crystal; space group; system; theory; isotropic ¹³C hyperfine coupling constant [MHz]; dipolar ¹³C hyperfine coupling constant T (A∥ = a_iso + 2T) [MHz]; Voronoi spin population of the atom [electrons]
4H-SiC; #186; Cl–B defect pair (Cl_C–B_C), 4H polytype, charge +1, spin 1/2, on the hexagonal site of C and the quasi-cubic site of C, about Cs symmetry, nucleus: C with 4 Si at 1.88 Å, 4.36 Å from the atom with the most spin; DD-PBE0 on HSE06 geometries; 19.9; 1.74; 0.018